Calculated properties

r2SCAN+rVV10 predicts that a neutral Te vacancy in HgZn₃Te₄ in I4̄2m has a net magnetic moment of the vacancy supercell relative to the pristine supercell of 0.00 Bohr magnetons. DFT-r2SCAN predicts that a neutral Ti vacancy in Ti₂Ir₆B in Fm3̄m has a net magnetic moment of the vacancy supercell relative to the pristine supercell of 0.00 Bohr magnetons. r2SCAN+rVV10 gives a neutral S vacancy in Ag₂HgGeSeS₃ in Pc a net magnetic moment of the vacancy supercell relative to the pristine supercell of 0.00 Bohr magnetons. DFT-r2SCAN predicts that a neutral O vacancy in monoclinic InVO₄ in C2/m has a net magnetic moment of the vacancy supercell relative to the pristine supercell of 0.00 Bohr magnetons. DFT-r2SCAN predicts that a neutral Pd vacancy in LaPdTl in P-62m has a net magnetic moment of the vacancy supercell relative to the pristine supercell of 0.00 Bohr magnetons. DFT-r2SCAN predicts that a neutral N vacancy in Zr₃TaN₄ in P6̄m2 has a net magnetic moment of the vacancy supercell relative to the pristine supercell of 0.00 Bohr magnetons. DFT-HSE06 gives a neutral O vacancy in langasite-type Ca₃Ga₃NbSi₂O₁₄ a net magnetic moment of the vacancy supercell relative to the pristine supercell of 0.00 Bohr magnetons. DFT-r2SCAN gives a neutral S vacancy in AgZn₃GaS₅ in P1 a net magnetic moment of the vacancy supercell relative to the pristine supercell of 0.00 Bohr magnetons. DFT-r2SCAN predicts that a neutral Mn vacancy in Ir₂MnGa in Fm3̄m has a net magnetic moment of the vacancy supercell relative to the pristine supercell of 4.28 Bohr magnetons. DFT-r2SCAN predicts that a neutral Rh vacancy in Ti₄Rh₃ in I4/mmm has a net magnetic moment of the vacancy supercell relative to the pristine supercell of 0.00 Bohr magnetons. r2SCAN+rVV10 predicts that a neutral Cd vacancy in CdSc2Se4 in Fd-3m has a net magnetic moment of the vacancy supercell relative to the pristine supercell of 0.00 Bohr magnetons. DFT-HSE06 gives a neutral O vacancy in Ag₂PbP₂O₇ in P1̄ a net magnetic moment of the vacancy supercell relative to the pristine supercell of 0.00 Bohr magnetons. DFT-r2SCAN gives a neutral Te vacancy in BaCuSiTe₃ in Pc a net magnetic moment of the vacancy supercell relative to the pristine supercell of 0.00 Bohr magnetons. r2SCAN+rVV10 predicts that a neutral Te vacancy in ScInTe2 in R-3m has a net magnetic moment of the vacancy supercell relative to the pristine supercell of 0.00 Bohr magnetons. r2SCAN+rVV10 gives a neutral Se vacancy in KSbSe₂ in P1̄ a net magnetic moment of the vacancy supercell relative to the pristine supercell of 0.00 Bohr magnetons. DFT-r2SCAN predicts that a neutral Al vacancy in NdAu₂Al₃ in P6/mmm (remark: 4f moments left out) has a net magnetic moment of the vacancy supercell relative to the pristine supercell of 0.00 Bohr magnetons.